Q: What does DFT (r2SCAN) give for hexagonal Zr6RuGa2 (#189)?
A: The ΔH_f is -0.47 eV per atom.

Task: estimate the DFT (r2SCAN) result for cubic CrAsTe (#198).
Answer: ΔH_f -0.34 eV per atom